1. ScS in P63/mmc, (10-10) surface: DFT (r2SCAN) specific surface energy 0.97 J/m^2
2. ZnBeS2 in I-42d: G0W0 with spin-orbit coupling theoretical E_g 4.71 eV
3. Cu₂ZnGeTe₄ in Pc: hybrid DFT (HSE06) theoretical direct band gap 0.90 eV
4. SrNiH₃ in Pm3̄m: r2SCAN, from the Fermi surface mean plasma energy ħω_p 4.92 eV
5. CaNbN₂ in R3̄m: r2SCAN, for the best-conducting or the mean polarisation (remark: above a zero of ε1 at 1.72 eV that is too damped to count) lowest plasmon resonance energy (max-conductivity or avg. polarization) 13.93 eV
6. Sb₂O₂ClF in Pc: r2SCAN+rVV10 mean atomic volume 18.5 Å^3/atom
7. LiMnF3 in R3c: the RPA on the rivals' mixture (on r2SCAN's orbitals) E_RPA(compound) − E_RPA(competing phases) 25 meV/atom
8. LuHfIr6Te4 in P-3m1: r2SCAN+D4 lowest Γ-point optical vibrational wavenumber -25 cm-1, ω_max(Γ) without LO-TO splitting 215 cm-1
9. In2Al3As5 in Imm2: r2SCANh theoretical direct band gap 1.93 eV, density ρ 4.59 g/cm^3
10. Rb3P6N11 in P4132: DFT (PBEsol) rigidity modulus 54 GPa, Young's modulus E 126 GPa
11. Li₃Pd₂H₇ in I4/mmm: DFT (r2SCAN) K_0 74 GPa
12. Hg₂Ni₃O₈(1 1 0) in C2/m, no spin: r2SCAN+U specific surface energy 1.16 J/m^2
13. defect chalcopyrite ZnGa₂S₄, temperature: 300: hybrid DFT (HSE06) lattice thermal conductivity along the c axis at 300 K (BTE, HSE06) 19.31 W/mK
14. Tl₃BiF₆ in P2₁/c: DFT (r2SCAN) total magnetic moment per atom 0.00 μB per atom
15. Bi4In8Ga4O21 in Cm, wavelength: 633, thickness: 10: r2SCAN, from the optical spectrum ω_p,intra 3.97 eV
16. TiFeCoAl in F4̄3m, temperature: 300, carriers: electrons, doping: 19: DFT (r2SCAN) ratio of the maximum n-type power factor along the best axis to the worst-axis power factor at the same carrier concentration (AMSET, 300 K) 1.0, maximum figure of merit zT under electron doping at 300 K using an assumed lattice thermal conductivity 2.23, CBM deformation potential E_def 1.5 eV, high-frequency dielectric constant used as input to AMSET 35.6, static permittivity entered in the AMSET transport calculation 53.0, effective polar-mode energy E_po 45 meV